First-principles data

Crystal  System  Method  Largest spin moment on one atom [μB]  Energy relative to the parallel start [meV per Fe atom]
langasite-type Ba3Fe3Si2TaO14  uud state  r2SCAN meta-GGA  3.742  -25.71